Simulation summary

| Crystal | System | Method | Remark | net GPC (Nb, 300 °C) [atoms/nm²] | net GPC (Si, 300 °C) [atoms/nm²] | net GPC (Nb, 400 °C) [atoms/nm²] | net GPC (Si, 400 °C) [atoms/nm²] |
|---|---|---|---|---|---|---|---|
| thermal ALD process for NbSi$_{2}$ with Nb(CH$_{3}$O)$_{5}$ as the first precursor and Si$_{2}$H$_{6}$ as the second reactant on Si-terminated NbSi$_{2}$(10-12) | doses: 10 Pa for 2 s then 100 Pa for 10 s, with 5 s purges | a mean-field microkinetic model on r2SCAN+rVV10//rev-vdW-DF2 (worse than guessing on published processes) | this model missed its lab check; growth from the precursor alone may be false; the model has no sink for the precursor's carbon, so any that stays limits growth; saturation is unsure, as dense layers rebuild the surface; no growth of NbSi2, with solid SiO2 favoured; that may be false, as this functional puts deposition too far uphill; a gap in growth may be false, as a full layer can jam in the model | 0.00 | 0.00 | 0.00 | 0.0067 |